Computed values

the mercury selenide Hg7Se2 [#115] was studied in r2SCAN+rVV10, from the optical spectrum, where its conduction-electron plasma energy equals 3.62 eV. half-Heusler MgAuSn [#216] (wavelength: 633, thickness: 10) was studied in PBEsol, from the optical spectrum, where its conduction-electron plasma energy equals 6.63 eV.